Simulation summary

Q: What does r²SCAN with half a core hole give for an O atom (neighbours Zn at 1.92 Å (which has 4 O), In at 2.08 Å (5 O), In at 2.08 Å (5 O); 3.91 Å from the defect) at an O vacancy (charge 0; the missing O was bonded to 2 In and 2 Zn; nearest metals In at 1.4 Å, Zn at 1.8 Å, In at 2.4 Å, Zn at 2.8 Å and In at 3.8 Å) in amorphous InGaZnO4 (remark: such values missed their lab check; a learned potential made the glass)?
A: The shift of the onset of the O K-edge absorption (relative to the same atom without the defect) is -0.55 eV and the shift of the centroid of the O K-edge absorption (relative to the same atom without the defect) is -0.38 eV.